formula; space group; case; method; remark; result
In₄Ga₃AlN₈; Pm; -; r2SCAN+D3(BJ); -; theoretical energy gap 0.7 eV
La2YLuO6; Pm; +1.6% biaxial strain in the (100) plane; PET-OMat-S (machine-learned potential); -; "ΔE vs. the undeformed cell 4.887 meV per atom; mean in-plane stress σ∥ (positive = tensile) 3.234 GPa"
Co₂PtPd; P4mm; (110) biaxial strain, ε = -3.6%; SevenNet-l3i5 (machine-learned potential); -; atomic volume 13 Å3/atom
Ag₅PS₄I₂; Amm2; (001) biaxial strain, ε = +1%; PBEsol; -; "ΔE vs. the undeformed cell 0.742 meV per atom; mean in-plane stress σ∥ (positive = tensile) 0.519 GPa"
Cu₂FI; P3m1; -; PBEsol; -; "D_calc 6.129 g/cm3; average nearest-neighbor distance 2.218 Å; length of lattice vector a 4.009 Å; avg. NN distance at the F site (4 neighbors) 2.268 Å"
AlB₃N₄; Imm2; at p = 3 GPa; GFN1-xTB (tight binding); without LO-TO splitting; highest Γ-point phonon frequency 1465 1/cm
Mg3SSeTe; P3m1; -; MS2; -; theoretical energy gap 2.1 eV
MoSiC₂; P-4m2; -; PBE; without LO-TO splitting; highest Γ-point phonon frequency 701 1/cm
KLaZr₂O₆; Pmm2; -; PBE+U; doubtful; electron effective mass 0.65 mₑ
TiCoPt2Al2; Amm2; -; r2SCAN; -; "electronic DOS in a window of about ±0.2 eV centered on the Fermi energy 0.508 states/eV per atom; spin polarization ratio near the Fermi energy 26.22 %; largest local spin magnetic moment μ_spin 1.242 μ_B"
rock-salt CrN; Fm-3m; -; LDA (VWN); not the ground state; net magnetic moment μ 0.7 μB per atom
Sr₂MgGe₂O₇; P-42₁m; -; rSCAN; -; electron effective mass 0.42 mₑ